First-principles data

We ran DFT-r2SCAN on Sc3Pt2Mg in P4/mmm and found that its density of states within about 0.2 eV of the Fermi level is 0.590 states/eV per atom, its Drude plasma energy (mean over directions) is 4.798 eV, its Drude plasma energy (in the basal plane) is 5.439 eV, its Drude plasma energy (along c) is 3.149 eV, its resistivity times mean free path, ρλ (mean over directions) is 12.35 10⁻¹⁶ Ω m² and its resistivity times mean free path, ρλ (in the basal plane) is 9.941 10⁻¹⁶ Ω m².
We ran DFT-r2SCAN on WRu2Ir in No. 40 and found that its density of states within about 0.2 eV of the Fermi level is 0.588 states/eV per atom.
When Hf2TiInC in No. 123 is calculated with DFT-HSE06, the density of states within about 0.2 eV of the Fermi level is 0.541 states/eV per atom.
When Sc2Pd2LiAu in Amm2 is calculated with DFT-r2SCAN, the density of states within about 0.2 eV of the Fermi level is 0.623 states/eV per atom.
When VCr3B2 in Fmm2 (+1.6% uniaxial strain along [001], other dimensions held) is calculated with DFT-r2SCAN, the density of states within about 0.2 eV of the Fermi level is 0.745 states/eV per atom, the energy relative to the unstrained cell is 3.888 meV/atom and the uniaxial stress, positive in tension is 8.145 GPa.
We ran r2SCAN+SOC on Au3In in No. 123 and found that its density of states within about 0.2 eV of the Fermi level is 0.355 states/eV per atom and its mean Fermi velocity is 10.06 10⁵ m/s.
When Pt3Ag2Cu in No. 164 is calculated with DFT-r2SCAN, the density of states within about 0.2 eV of the Fermi level is 0.383 states/eV per atom, the Drude plasma energy (mean over directions) is 7.024 eV, the Drude plasma energy (in the basal plane) is 7.785 eV, the Drude plasma energy (along c) is 5.176 eV, the resistivity times mean free path, ρλ (mean over directions) is 8.705 10⁻¹⁶ Ω m² and the resistivity times mean free path, ρλ (in the basal plane) is 7.133 10⁻¹⁶ Ω m².
When BaCu2Sn in No. 166 is calculated with r2SCAN+SOC, the density of states within about 0.2 eV of the Fermi level is 0.341 states/eV per atom and the mean Fermi velocity is 6.427 10⁵ m/s.
When TaMn in Pm-3m is calculated with DFT (LDA), the density of states within about 0.2 eV of the Fermi level is 0.272 states/eV per atom and the mean Fermi velocity is 6.773 10⁵ m/s.
We ran DFT-r2SCAN on Al5P3NSb in No. 160 and found that its density of states within about 0.2 eV of the Fermi level is 0.092 states/eV per atom.
When LaCu3B in Pm-3m (on the lattice of LaRh3B) is calculated with MGGAC, the density of states within about 0.2 eV of the Fermi level is 0.565 states/eV per atom.
We ran DFT-HSE06 on W2Si in P-3m1 (on the lattice of W2Al) and found that its density of states within about 0.2 eV of the Fermi level is 0.525 states/eV per atom and its mean Fermi velocity is 7.162 10⁵ m/s.